crystal, symmetry, functional, volume [Å³/atom]
rhenium hexachloride, P3̄1m, BEEF-vdW, 28.5